Calculated properties

We ran hybrid DFT (HSE06) on Zr₃Pd₃Bi₄ [I-43d, #220] and found that its calculated band gap is 0.77 eV. We ran DFT (r2SCAN) on YCuSi₂ [P2₁/m, #11] and found that its calculated band gap is 0.00 eV. We ran hybrid DFT (HSE06) on SrCa₂ZnF₈ [P2/m, #10] and found that its calculated band gap is 7.75 eV. We ran hybrid DFT (HSE06) on ZnCoON [P4/nmm, #129] and found that its calculated band gap is 2.31 eV. When Ba₂AgF₈ [Immm, #71] is calculated with hybrid DFT (HSE06), the calculated band gap is 3.03 eV. When Ca₂AgRuO₆ [R3, #146] is calculated with DFT (r2SCAN), the calculated band gap is 0.22 eV. When Ag5OF5 [C2/m] is calculated with hybrid DFT (HSE06), the calculated band gap is 0.75 eV. When Ba₃Pd₂P₂ [Immm, #71] is calculated with hybrid DFT (HSE06), the calculated band gap is 0.00 eV.